Calculated properties

Ca1 Cl1 O2 Sb1 (#11), +2% biaxial strain parallel to (001), zero out-of-plane strain | PET-MAD-S 1.6 (machine-learned potential) | energy relative to the unstrained cell: 5.293 meV/atom | mean in-plane stress, positive in tension: 2.120 GPa
BeO (F-43m), -1% biaxial strain in the (110) plane | MS-B86bl | energy relative to the unstrained cell: 2.469 meV/atom | mean in-plane stress, positive in tension: -5.239 GPa